Computed values

| Formula | Space group | System | Functional | Remark | ²⁹Si Fermi contact term [MHz] | Anisotropic HF interaction constant b for ²⁹Si (defined by A∥ = a + 2b) [MHz] |
|---|---|---|---|---|---|---|
| α-quartz SiO2 | P3221 | C on O's site next to C on O's site, charge -1, spin 1/2, about C1 symmetry, nucleus: Si with 3 O at 1.63 to 1.66 Å and 1 C at 1.80 Å, 2.83 Å from the atom with the most spin | HSE | the isotropic part lacks core polarization | 26.2 | -2.72 |